With LDA, we obtain for Ti3LiAl2 [Cmmm] (on the lattice of Ti3ZnAl2) a near-Fermi-level density of states (DOS, window half-width ≈ 0.2 eV) of 1.057 states/eV per atom.
With PET-OMat-S (machine-learned potential), we obtain for AuGePSe [R3m, #160] a formation energy per atom of 0.0 eV/atom.
With r2SCAN, we obtain for Bi₃SbO₂Te₄ [Cm, #8] (in the Bi₃SbO₂Se₄ lattice) a lowest zone-centre optic mode frequency (negative when imaginary) of 31.49 1/cm.
With SevenNet-l3i5 (machine-learned potential), we obtain for InB4N5 [I-4m2] (remark: without LO-TO splitting) an ω_max(Γ) of 1128 1/cm.
Calculations on In4P2AsSb [I-4] with PBEsol yield a shear modulus (VRH average) of 27.18 GPa, a VRH Young's modulus of 70.26 GPa, a C11 of 80.56 GPa, a C12 of 44.32 GPa, a C13 of 44.76 GPa and a C33 of 79.33 GPa.
With HSE06, we obtain for intermetallic Ta₂NbRu [P4/mmm, #123] (biaxial ε∥ = -2.25%, (100) plane) a lowest zone-centre optic mode frequency (negative when imaginary) of 128.3 1/cm.
With HSE06, we obtain for yttrium indium gallium nitride (Y₂In₃Ga₃N₈) [P3m1, #156] a theoretical density of 6.021 g/cm³, an average nearest-neighbor distance of 2.058 Å, a cell parameter a of 3.461 Å, a c of 22.43 Å and a ⟨d⟩ from the Y site to its 4 NNs of 2.198 Å.
Calculations on Ca₂SeF₂ [I4/mmm, #139] with LDA yield an atomic volume of 17 Å³ per atom.